amorphous oxide of In and Ga in the atomic ratio 2:1, O atom (bonded to 2 In and 1 Ga; 3.40 Å from the defect) at interstitial H (charge -1; as H on metal; nearest metals In at 1.7 Å, Ga at 2.6 Å, In at 2.8 Å, In at 3.0 Å and In at 3.4 Å) by r²SCAN (remark: such values missed their lab check; a learned potential made the glass; usually not the lowest form at this charge; includes a lasting rearrangement of the glass) => ¹⁷O quadrupole coupling constant (C_Q) 5.14 MHz, electric field gradient asymmetry parameter 0.59
amorphous oxide of Ga and Zn in the atomic ratio 1:1, O atom (bonded to 2 Ga and 1 Zn; 2.02 Å from the defect) at an O vacancy holding two H (charge +2; as one H on metal and a hydroxyl; the missing O was bonded to 2 Ga and 1 Zn; nearest metals Ga at 1.9 Å, Ga at 1.9 Å, Ga at 3.5 Å, Zn at 3.8 Å and Ga at 3.8 Å) by LAK on r2SCAN geometries (remark: such values missed their lab check; a learned potential made the glass; includes a lasting rearrangement of the glass) => ¹⁷O quadrupole coupling constant (C_Q) 3.54 MHz
amorphous indium gallium zinc oxide with an atomic ratio of In:Ga:Zn = 2:1:3, O atom (bonded to 2 Ga and 1 Zn; to 1 In, 2 Ga and 1 Zn without the defect; 3.91 Å from the defect) at interstitial H (charge -1; as a hydroxyl; nearest metals Zn at 2.6 Å, Zn at 2.6 Å, In at 2.6 Å, In at 2.8 Å and In at 2.8 Å) by HSE06 on r2SCAN geometries (remark: such values missed their lab check; a learned potential made the glass; it may ionize in a larger cell; metals trap two of the electrons, and in HSE06 such forms are almost never as stable as charge +1; includes a lasting rearrangement of the glass) => ¹⁷O quadrupole coupling constant (C_Q) 4.36 MHz
amorphous oxide of Ga and Zn in the atomic ratio 5:1, O atom (bonded to 2 Ga and 1 Zn; 2.42 Å from the defect) (the higher in coupling of 2 such) at interstitial H (charge -1; as a hydroxyl; nearest metals Ga at 2.5 Å, Zn at 2.6 Å, Ga at 2.7 Å, Zn at 2.8 Å and Ga at 3.0 Å) by LAK on r2SCAN geometries (remark: such values missed their lab check; a learned potential made the glass; metals trap two of the electrons) => ¹⁷O quadrupole coupling constant (C_Q) 4.53 MHz
amorphous indium gallium zinc oxide with an atomic ratio of In:Ga:Zn = 1:3:2, O atom (bonded to 2 Ga and 1 Zn at 1.83 to 1.92 Å) (the lower in coupling of 2 such), defect-free, quenched sample 8 by r2SCAN with semicore states (remark: such values missed their lab check; a learned potential made the glass) => ¹⁷O quadrupole coupling constant (C_Q) 5.48 MHz
amorphous oxide of Ga and Zn in the atomic ratio 2:1, O atom (bonded to 3 Ga; to 4 Ga without the defect; 1.96 Å from the defect) at interstitial H (charge -1; as a hydroxyl; nearest metals Zn at 2.2 Å, Zn at 2.5 Å, Ga at 2.5 Å, Ga at 2.7 Å and Ga at 2.7 Å) by LAK on r2SCAN geometries (remark: such values missed their lab check; a learned potential made the glass; the structure isn't a minimum in HSE06; metals trap two of the electrons; includes a lasting rearrangement of the glass) => ¹⁷O quadrupole coupling constant (C_Q) 3.90 MHz
amorphous indium gallium zinc oxide with an atomic ratio of In:Ga:Zn = 3:2:1, O atom (bonded to 1 In and 2 Ga; 3.44 Å from the defect) at interstitial H (charge +1; as a hydroxyl; nearest metals In at 2.5 Å, Zn at 2.5 Å, Zn at 2.8 Å, In at 2.9 Å and In at 3.0 Å) by LAK on r2SCAN geometries (remark: such values missed their lab check; a learned potential made the glass) => ¹⁷O quadrupole coupling constant (C_Q) 5.06 MHz
amorphous oxide of In and Zn in the atomic ratio 1:5, O atom (bonded to 1 In and 3 Zn; 2.99 Å from the defect) at an O vacancy holding one H (charge +1; as H on metal; the missing O was bonded to 4 Zn; nearest metals Zn at 1.9 Å, Zn at 2.0 Å, Zn at 2.1 Å, Zn at 3.1 Å and Zn at 3.1 Å) by r²SCAN (remark: such values missed their lab check; a learned potential made the glass) => ¹⁷O quadrupole coupling constant (C_Q) 2.64 MHz, electric field gradient asymmetry parameter 0.42
amorphous oxide of In and Zn in the atomic ratio 1:3, O atom (bonded to 4 Zn; 2.65 Å from the defect) at an O vacancy with one H 3.9 Å away (charge -1; as H on metal; the missing O was bonded to 1 In and 3 Zn; the metals nearest to the vacant site are Zn at 1.5 Å, Zn at 1.7 Å, Zn at 1.8 Å, Zn at 2.6 Å and Zn at 2.9 Å) by LAK on r2SCAN geometries (remark: such values missed their lab check; a learned potential made the glass; metals trap two of the electrons, and in HSE06 such forms are almost never as stable as charge +1) => ¹⁷O quadrupole coupling constant (C_Q) 3.85 MHz
amorphous indium gallium zinc oxide with an atomic ratio of In:Ga:Zn = 3:1:1, O atom (bonded to 2 In and 1 Ga; 3.44 Å from the defect) at interstitial H (charge +1; as a hydroxyl; nearest metals Zn at 2.4 Å, In at 2.6 Å, In at 2.7 Å, In at 2.8 Å and In at 3.4 Å) by r²SCAN (remark: such values missed their lab check; a learned potential made the glass) => ¹⁷O quadrupole coupling constant (C_Q) 4.59 MHz, electric field gradient asymmetry parameter 0.60
glassy Ga2O3, O atom (bonded to 3 Ga at 1.82 to 2.09 Å) (the higher in coupling of 2 such), defect-free, quenched sample 6 by r2SCAN with semicore states (remark: such values missed their lab check; a learned potential made the glass) => ¹⁷O quadrupole coupling constant (C_Q) 5.63 MHz
amorphous oxide of In and Ga in the atomic ratio 3:1, O atom (bonded to 3 In; 3.07 Å from the defect) at an O vacancy with one H 3.7 Å away (charge -1; as H on metal; the missing O was bonded to 2 In and 1 Ga; the metals nearest to the vacant site are In at 2.0 Å, In at 2.0 Å, In at 3.4 Å, In at 3.4 Å and In at 3.5 Å) by HSE06 on r2SCAN geometries (remark: such values missed their lab check; a learned potential made the glass; metals trap two of the electrons, and in HSE06 such forms are almost never as stable as charge +1) => ¹⁷O quadrupole coupling constant (C_Q) 5.66 MHz